DFT results

[rSCAN] Heusler Pd2LiGe (space group No. 225), neutral Ge-site vacancy, supercell size: 32 atoms, reference: pure elements (remark: doubtful: it includes the strain energy of another functional's geometry): formation enthalpy = 2.0 eV
[DFT-PBEsol] ordered ZnS0.6Se0.2Te0.2 (space group No. 44), neutral Zn-site vacancy (site 2 of 5), supercell size: 30 atoms, reference: pure elements: formation enthalpy = 2.0 eV
[DFT (LDA)] SnHfO4 (space group Cmmm), neutral Hf vacancy, 24-atom cell, from the pure elements (remark: doubtful: it includes the strain energy of another functional's geometry): formation enthalpy = 18.3 eV
[SCAN] wurtzite magnesium telluride, neutral interstitial Li, supercell size: 36 atoms, chemical potential limit: Te-rich (remark: doubtful: it includes the strain energy of another functional's geometry): formation enthalpy = 1.0 eV
[DFT-PBEsol] Zr2HfS6 (space group No. 164), neutral interstitial S, supercell size: 36 atoms, reference: pure elements (remark: doubtful): formation enthalpy = 0.5 eV
[DFT (LDA)] Ni3N (nickel nitride) (space group No. 182), neutral interstitial N, supercell size: 24 atoms, chemical potential limit: Ni-rich (remark: doubtful: it includes the strain energy of another functional's geometry): formation enthalpy = 1.6 eV
[MACE-MPA-0 (machine-learned potential)] ordered CdS0.875Se0.125 (space group No. 65), neutral S-site vacancy (site 2 of 3), supercell size: 32 atoms, reference: pure elements: formation enthalpy = 1.6 eV
[DFT-PBE] AlN, neutral N vacancy in a sheet, 32-atom cell, N-rich (remark: doubtful): formation enthalpy = 4.9 eV